DFT results

free-standing (111) slab of polar orthorhombic (Pca21) ZrO2 with 5 cation layers, polar axis along c, 1 H2O adsorbed on each surface per 46 Å² cell by r2SCAN+rVV10 (remark: not checked against measurements; it may have no barrier to the lower form; only metastable) => average metal–oxygen bond distance for O bonded to 2 cations at the negatively poled surface 2.00 angstrom, mean Bader charge q_B of oxygen with 2 cation neighbours at the negatively polarised face -1.27 e, average metal–oxygen bond distance for O bonded to 3 cations at the negatively poled surface 2.14 angstrom, mean Bader charge q_B of oxygen with 3 cation neighbours at the negatively polarised face -1.33 e, average metal–oxygen bond distance for O bonded to 4 cations at the negatively poled surface 2.20 angstrom, mean Bader charge q_B of oxygen with 4 cation neighbours at the negatively polarised face -1.34 e
a free-standing (010) film of 2 cation layers cut from antipolar orthorhombic (Pbca) HfO2, indexed on a 10.0 × 5.2 × 5.0 Å cell, bare by r2SCAN+rVV10 (remark: not checked against measurements; the film left that phase as it relaxed, and what it became depends on the search) => ⟨M–O⟩ bond length of 2-coordinated surface O atoms 1.95 angstrom, average Bader charge on surface O atoms bonded to 2 cations -1.20 e, ⟨M–O⟩ bond length of 4-coordinated surface O atoms 2.17 angstrom, average Bader charge on surface O atoms bonded to 4 cations -1.35 e
a free-standing (110) film of 8 cation layers cut from polar orthorhombic (Pca21) Hf0.5Zr0.5O2, polar axis c, Hf and Zr in alternate planes, at -1.5% biaxial strain, bare by r2SCAN+rVV10 (remark: not checked against measurements) => ⟨M–O⟩ bond length of 2-coordinated surface O atoms 2.01 angstrom, average Bader charge on surface O atoms bonded to 2 cations -1.26 e, ⟨M–O⟩ bond length of 3-coordinated surface O atoms 2.09 angstrom, average Bader charge on surface O atoms bonded to 3 cations -1.31 e